Simulation summary

## CaN6 (P2_1/m)
PET-OMat-S (machine-learned potential) results
frequency of the highest optical mode at Γ in the computed cell: 2314 cm^-1